Task: estimate the r2SCAN+D3(BJ) result for ZrHf<sub>2</sub>Se<sub>5</sub>S (Cm) (remark: doubtful).
Answer: mean electron mass 0.53 m_e

Q: What does DFT-PBEsol give for Ba<sub>4</sub>GeBr<sub>4</sub> (C2/m) (remark: doubtful: the gap is so narrow that the bands may be inverted)?
A: The mean electron mass is 0.47 m_e.